La4Sn2P (space group C2/m) was studied in r2SCAN, where its states at the Fermi level equals 0.67 per eV per atom. Within r²SCAN+U, Fr3MnF6 (space group I4/mmm) is found to have a formation energy of -2.91 eV/atom.